cubic cadmium monosulfide in F-43m, neutral Cd vacancy (V_Cd), calculated in a cell of 32 atoms | DFT-PBEsol | mean radial shift ⟨Δr⟩ of the defect's first neighbours (negative if inward) -0.139 Å | largest displacement of a host atom 0.139 Å
TiCoPd3Si10 in Cm, neutral Si vacancy (V_Si) (site 5 of 10), calculated in a cell of 45 atoms | DFT-PBE | mean radial shift ⟨Δr⟩ of the defect's first neighbours (negative if inward) -0.050 Å | largest displacement of a host atom 0.197 Å
L12 lanthanum tristannide, neutral Sn vacancy (V_Sn), calculated in a cell of 32 atoms | DFT-PBEsol | mean radial shift ⟨Δr⟩ of the defect's first neighbours (negative if inward) -0.036 Å | largest displacement of a host atom 0.074 Å
MgZn4O5 in R3m, neutral O vacancy (site 1 of 5), 30-atom cell | DFT-PBE | mean radial shift ⟨Δr⟩ of the defect's first neighbours (negative if inward) -0.113 Å | largest displacement of a host atom 0.167 Å
Ag3Sb in Pmmn, neutral Ag vacancy (V_Ag) (site 1 of 2), calculated in a cell of 32 atoms | DFT-PBE | mean radial shift ⟨Δr⟩ of the defect's first neighbours (negative if inward) -0.025 Å | largest displacement of a host atom 0.079 Å
MoReS2Te2 in Imm2, neutral S vacancy (V_S) (next to 1 Mo and 2 Re), calculated in a cell of 24 atoms | DFT-r2SCAN | mean radial shift ⟨Δr⟩ of the defect's first neighbours (negative if inward) -0.032 Å | largest displacement of a host atom 0.096 Å
half-Heusler niobium iron antimonide, neutral Fe vacancy (V_Fe), calculated in a cell of 24 atoms | DFT-r2SCAN | mean radial shift ⟨Δr⟩ of the defect's first neighbours (negative if inward) -0.052 Å | largest displacement of a host atom 0.108 Å
La2PtZnGe2 in P-6m2, neutral Ge vacancy (V_Ge) (next to 3 Pt), calculated in a cell of 24 atoms | DFT-PBEsol | mean radial shift ⟨Δr⟩ of the defect's first neighbours (negative if inward) 0.019 Å | largest displacement of a host atom 0.058 Å
MgZn3O4 in Amm2, neutral Mg vacancy (V_Mg), calculated in a cell of 32 atoms | DFT-PBEsol | mean radial shift ⟨Δr⟩ of the defect's first neighbours (negative if inward) 0.206 Å | largest displacement of a host atom 0.252 Å
Ga3PAsSb in P3m1, neutral antisite Sb on the As sublattice (Sb_As), calculated in a cell of 24 atoms | DFT (LDA) | mean radial shift ⟨Δr⟩ of the defect's first neighbours (negative if inward) 0.115 Å | largest displacement of a host atom 0.193 Å
CoNiSi2As2 in R3m, neutral Si vacancy (V_Si) (next to 6 As, 3 Co and 1 Ni), calculated in a cell of 24 atoms | DFT-PBE | mean radial shift ⟨Δr⟩ of the defect's first neighbours (negative if inward) -0.005 Å | largest displacement of a host atom 0.137 Å
GeCr2SiTe6 in R3, neutral Cr vacancy (V_Cr) (site 2 of 2), calculated in a cell of 30 atoms | rVV10 | mean radial shift ⟨Δr⟩ of the defect's first neighbours (negative if inward) 0.094 Å | largest displacement of a host atom 0.119 Å